DFT results

InAl3As2Sb2 in P3m1, (11-20) surface, 10.6 Å film by HSE -> calculated band gap 1.43 eV